Task: estimate the r2SCAN meta-GGA result for a Si dangling bond (backed by three O) with added NH2 near the interface of SiO2 on Si0.75Ge0.25(001) strained to Si (a-SiO2 side of interface 2, d = 3.6 Å) (remark: one site in one model; shallow levels aren't counted; a lower structure may be missing).
Answer: lowest-energy charge state over the entire Si0.75Ge0.25 bandgap 0.00 e

Task: estimate the rev-vdW-DF2 result for the reaction Ti(N(CH3)2)2Cl2* + SiI3* → Ti(N(CH3)2)2Cl* + SiClI3* on Si/Ti-terminated Ti5Si3(0001) (remark: this method puts whole depositions too far uphill; the program warned about an electronic state; an adsorbed state has a lower form, perhaps behind a barrier; a pose with a barely broken bond is lower).
Answer: ΔrE for separately adsorbed species 2.12 eV

Task: estimate the r2SCAN + harmonic transition-state theory result for an As dangling bond (backed by two Ga) near the interface of Al2O3 on As-terminated GaAs(001) (0.7 Å into the GaAs from interface 1, the upper As-terminated (001) face of GaAs against Al2O3, total charge 0, reaction: As-H + H′2 → As-H′ + HH′) (remark: one path at one site in one model; an end point may not be fully relaxed; more than one step, with one saddle converged; the path dips below its end; only H's modes are counted, with one too many at the saddle; no tunnelling; not checked against measurements).
Answer: kinetic isotope effect on the reverse rate constant, kH/kD, at 125 °C 2.2 and kinetic isotope effect on the reverse rate constant, kH/kD, at 400 °C 1.4

Q: What does rev-vdW-DF2 give for CHOH adsorbed on Ru(0001) precovered with 1.3 dmbd per nm² (1.59 nm² cell, dmbd: 2,3-dimethylbutadiene) (remark: an adsorbed state may be short-lived)?
A: The q_ads (Bader) is -0.45 e, the ΔΦ (after minus before adsorption) is -0.13 eV and the highest adsorbate normal-mode frequency (harmonic approximation) is 3481 1/cm.

Task: estimate the r2SCAN meta-GGA result for the recoil ejection of H2O from the surface of SiO2(0001) (α-quartz) with 9.7 geminal silanols/nm², post-modified with 0.7 HF/nm² (centre-of-mass kick of H2O away from the surface along its normal, not covalently bonded, O lying 0.68 Å below the highest atom, 1.44 nm² cell, 0 K) (remark: not checked against measurements).
Answer: unrelaxed removal energy of neutral H2O (all atoms fixed) 0.78 eV

Task: estimate the HSE06 + one-dimensional multiphonon theory result for the (V_Si + Ge_Si) complex in 4H-SiC (both defects at cubic (k) sites of the Si sublattice, net magnetic moment 2 μB when the charge is -2 and 1 μB when it is -3) (remark: the spin is unsure; the pair isn't bound at some charges; the carrier changes its orbital on the way; from an extrapolated curve; such values missed their lab check badly, and real capture can be far faster).
Answer: direct NMP electron capture cross section, 300 K, charge state -2 8.5e-21 cm², direct NMP electron capture cross section, 150 K, charge state -2 7.5e-22 cm², direct NMP electron capture cross section, 450 K, charge state -2 2.5e-20 cm², direct multiphonon electron capture coefficient at 300 K for the defect in charge state -2 1.7e-13 cm³/s and activation energy of the electron capture cross-section near 300 K, charge state -2 0.08 eV

Q: What does r2SCAN meta-GGA give for S on Si's site next to Se on Si's site in diamond cubic Si (space group Fd-3m) (charge +2, C3v symmetry, atom: the defect's S, with 3 Si as neighbours)?
A: The highest local vibrational mode (LVM) frequency with only this atom allowed to move is 305 1/cm, the single-atom vibrational frequency along the axis of intermediate stiffness with all other atoms frozen is 302 1/cm, the single-atom vibrational frequency in the softest direction with all other atoms frozen is 192 1/cm and the Einstein frequency along the stiffest axis (all other atoms fixed, 64-site supercell, single k-point) is 310 1/cm.

Q: What does rev-vdW-DF2 on r2SCAN+rVV10 geometries give for lone zirconium atom on a free-standing one-layer 1H-MoTe2 membrane with one vacant Te column (two Te atoms missing) (remark: not checked against measurements; a trap on the path costs more to leave; leaving the opening costs more)?
A: The cross-layer diffusion barrier starting at the landing site is 0.91 eV.

Q: What does r2SCAN on r2SCAN+rVV10 geometries give for one He atom in Hf2Si2O5N2 (amorphous) (at one cell's bottleneck, in a ring of 1 Hf, 5 Si, 4 N and 2 O atoms, centred 1.98 Å from the nearest atom of the undisturbed glass, closest contact He to O 2.17 Å) (remark: not checked against measurements; a learned potential made the glass)?
A: The Ea for permeation (highest transition state on the easiest route through the glass vs. the free gas) is 0.62 eV and the diffusion activation energy ED (maximum along the most favourable pathway through the glass, measured from the most stable site) is 0.55 eV.

Q: What does DFT (PBEsol) give for the band of the Si-O stretch of O bonded to three Hf and Si (mixed with the Hf-O stretch of O bonded to Hf and Si; one mode per cell) at the reacting site after the step O-H* + Si(nPr)Cl3 → O-Si(nPr)Cl2* + HCl on hydroxyl-terminated monoclinic HfO2(-111) with 2.3 terminal and 2.3 bridged OH per nm² (slab model with a cell area of 1.3 nm²) (remark: the product may have lower forms)?
A: The average interatomic distance in the bonds that stretch is 1.798 Å.

Q: What does r2SCAN+rVV10 give for the band of the up-and-down vibration of H bonded to three Mo (mixed with the in-plane vibration of H bonded to three Mo; one mode per cell) at the reacting site after the step OH* → O* + H* (earlier: OH is adsorbed alone) on clean Mo(110) surface (slab model with a cell area of 1.1 nm²) (remark: such values missed their lab check in r2SCAN+rVV10; the product may have lower forms)?
A: The harmonic wavenumber is 1188 1/cm and the harmonic vibrational frequency upon H-to-D isotopic substitution is 841 1/cm.

Q: What does optB88-vdW//rev-vdW-DF2 give for the reaction CH2CNH* → CH2CN* + H* on Al/Cu-terminated η2-CuAl(001) (axes b < c < a) (remark: the same calculation in rev-vdW-DF2 missed its lab check)?
A: The forward activation barrier from the adsorbed reactant is 1.52 eV and the Ea,app (from the gas-phase reactant) is -1.41 eV.

Q: What does r2SCAN+rVV10 give for the reaction Ge-Ge + H2 → Ge-H + H-Ge of one molecule with one Ge-Ge bond in GeSe (amorphous) (attack at Ge bearing 2 Se and 2 Ge, leaving Ge bearing 2 Se and 2 Ge at 92°, 114° and 116° to the reacting bond, one 2.65 Å bond chosen for low transition-state energy) (remark: this method missed its lab check on reaction energies; a learned potential made the glass)?
A: The ΔGr (T = 25 °C, pi = 1 bar for every gas) is 1.21 eV, the ΔGr (T = 400 °C, pi = 1 bar for every gas) is 1.69 eV and the ΔGr (T = 900 °C, pi = 1 bar for every gas) is 2.33 eV.

Q: What does HSE06 on r2SCAN geometries give for an O atom (bonded to 1 In and 2 Ga; 2.81 Å from the defect) at an O vacancy (charge 0; the missing O was bonded to 2 Ga and 1 Zn; nearest metals Zn at 1.6 Å, Ga at 1.7 Å, Ga at 2.3 Å, Ga at 2.8 Å and Zn at 3.7 Å) in amorphous mixed oxide of indium, gallium and zinc in the atomic proportions 1:2:1 (remark: such values missed their lab check; a learned potential made the glass)?
A: The ¹⁷O quadrupole coupling C_Q (eQV_zz/h) is 6.52 MHz.

Task: estimate the r2SCAN+rVV10 result for two GaSe-type Ga2SSe layers, S-Ga-Ga-Se (from the bottom) on Se-Ga-Ga-S (from the bottom), AbbA BaaB stacked (stacking notation starts at the bottom, capitals mark anions) (remark: not checked against measurements).
Answer: d_int (distance between the layers' facing atomic planes) 3.190 Å and rigid-layer LBM frequency 27.9 1/cm

Task: estimate the r2SCAN on HSE06 geometries result for the (V_Al + N_O) complex in θ-Al2O3 (space group C2/m) (charge 0, spin 1, on the Al site with 4 O at a mean 1.77 Å and the O site with 3 Al at a mean 1.83 Å, about Cs symmetry, nucleus: O with 3 Al at 1.76 to 1.89 Å, 2.35 Å from the atom with the most spin, mean of 2 alike).
Answer: ¹⁷O NQCC 2.82 MHz and site spin magnetisation (Voronoi-cell integration) 0.060 electrons